PBEsol on HSE06 geometries predicts that In on the Sn site in rutile SnO2 (P4_2/mnm) (charge 0, spin 1/2, about Cs symmetry, nucleus: Sn with 6 O at 2.04 to 2.07 Å, 4.74 Å from the atom with the most spin) (remark: the isotropic part lacks core polarization) has a Fermi contact term of the ¹¹⁹Sn hyperfine interaction of 27.4 MHz and an anisotropic ¹¹⁹Sn hyperfine coupling constant b (A∥ = a + 2b) of 0.35 MHz.